First-principles data

Cu-Sn compound Cu<sub>3</sub>Sn (space group P6<sub>3</sub>/mmc, No. 194) by PBEsol → DOS within ~0.4 eV of E<sub>F</sub> 0.274 states/eV per atom
Ba-Sr-Pt-Al compound BaSrPt<sub>2</sub>Al<sub>2</sub> (space group Pmm2, No. 25), SL with (m, n) = (1, 1) by PET-OMat-S (machine-learned potential) → shear modulus (VRH average) 11.34 GPa, aggregate Young's modulus Y (VRH) 31.69 GPa, VRH Poisson's ratio 0.397, longitudinal wave velocity of the polycrystalline aggregate 3.075 km s⁻¹, S-wave velocity of the polycrystalline material 1.273 km s⁻¹, Θ<sub>D</sub> (elastic) 143.9 K
GaAlSbAs (space group Pm), 1 + 1 superlattice by LAK → hole effective mass (harmonic mean over directions) 0.145 mₑ
iron(II) bromide (FeBr<sub>2</sub>), nanosheet, 2L, θ = 180°, Br atop Br by PBE → DOS within ~0.2 eV of E<sub>F</sub> 0.861 states/eV per atom, spin polarisation in the vicinity of the Fermi level -100 %, largest atomic spin magnetic moment 3.384 Bohr magnetons
ZrGeSi (space group Fdd2) by PBEsol → DOS within ~0.4 eV of E<sub>F</sub> 0.345 states/eV per atom
aluminum gallium phosphide (AlGaP<sub>2</sub>) (space group P-4m2, No. 115), SL with (m, n) = (3, 3) by PBE+D3 → effective mass of electrons 0.35 mₑ
cubic cesium tin bromide (space group Pm-3m, No. 221) by LAK (remark: doubtful: it includes the strain energy of another functional's geometry) → E<sub>form</sub> -1.5 eV/atom
WMoS4 (space group P-6m2) by rev-vdW-DF2 (remark: doubtful: it includes the strain energy of another functional's geometry) → E<sub>form</sub> -1.0 eV/atom
magnesium germanium phosphide (MgGeP<sub>2</sub>) (space group I-42d, No. 122) by PBEsol → effective mass of electrons 0.35 mₑ
V<sub>2</sub>TiHfC<sub>2</sub>N<sub>2</sub> (space group P4/mmm, No. 123), SL with (m, n) = (2, 2) by PBEsol → volume 10 Å3/atom
tin disulfide (SnS<sub>2</sub>), nanosheet, 2L, parallel, top-layer S over bottom-layer Sn by PBE+D3(BJ) → binding energy per unit area between the two layers 0.283 J/m2
CdI2, sheet by revPBE+D3(BJ)+SOC → computed minimum direct energy gap 2.508 eV